{"formula": "Ba6HfO8", "sg": "Fm-3m", "xc": "HSE", "cell length a [angstrom]": 10.73, "crystallographic density Dx [g/cm³]": 6.082, "mean distance to the closest neighbouring atom [angstrom]": 2.426, "Ba–neighbour distance averaged over the 6 closest atoms [angstrom]": 2.719}
{"formula": "MnAlSi", "sg": "I4mm, No. 107", "case": "(110) surface, 4.2 Å film", "xc": "r²SCAN", "surface energy σ [J/m^2]": 1.46}
{"formula": "Hf7Ta", "sg": "Im-3m", "xc": "HISS", "near-Fermi-level density of states (DOS, window half-width ≈ 0.4 eV) [states/eV per atom]": 1.421, "ω_max(Γ) of the simulation cell [cm⁻¹]": 129.9}
{"formula": "Ni₆AgIn₄Bi", "sg": "Imm2, No. 44", "xc": "r²SCAN", "cell length a [angstrom]": 5.223, "cell parameter along the b axis [angstrom]": 8.771, "c [angstrom]": 8.972}
{"formula": "Zr₃Ni₄Si₂Ge₂", "sg": "Cm, No. 8", "xc": "MACE-MPA-0 (machine-learned potential)", "polycrystalline shear wave velocity [km s⁻¹]": 3.652, "Debye temperature ΘD from the average sound velocity [K]": 491.1}
{"formula": "Zn₄SSe₃", "sg": "Cm, No. 8", "xc": "r2SCAN+D4+SOC", "remark": "doubtful: it includes the strain energy of another functional's geometry", "formation energy [eV/atom]": -0.88}
{"formula": "Sn₂Ge₃Si₇", "sg": "Pm, No. 6", "case": "neutral Si vacancy (site 1 of 7), 24-atom cell", "xc": "DFT-LDA", "calculated HOMO-LUMO energy gap ΔEHL [eV]": 0.000}
{"formula": "BiF3", "sg": "P-3c1", "case": "(0001) surface, 10.7 Å film", "xc": "SevenNet-0 (machine-learned potential)", "surface energy σ [J/m^2]": 0.26}